DFT results

crystal & theory & remark & result \\
\hline
an O vacancy in amorphous In-Ta oxide (In:Ta = 5:1) & HSE06 & a learned potential made the glass; not checked against measurements & standard deviation over sites of the lowest single-hop vacancy migration barrier, charge +2 0.35 eV \\
a-In-Zn-O (In:Zn = 5:1) containing an O_i defect & HISS & a learned potential made the glass; not checked against measurements; it may sooner change its charge at most sites; a lower hop is often missed & standard deviation over sites of the lowest single-hop barrier (charge -2, the spare oxide ion moves on) 0.34 eV; standard deviation over sites of the lowest single-hop barrier (charge 0, the O-O bond passes to another pair of O) 0.23 eV \\